Calculated properties

- aminated (001) surface of monoclinic HfO₂ with 3.8 bridging NH₂ and 3.8 bridging OH groups per nm², C atom (bonded to 3 H and C) of intact adsorbed EtOH, surface concentration Γ = 0.95 nm⁻²: HSE06 ΔSCF on r²SCAN+rVV10 geometries (remark: its lab check passed, but had no case like this; the surface is metastable, as it has a lower form) E_B(C 1s) (adsorbate-free surface E_vac = 0, calibrated to one experimental line) 290.51 eV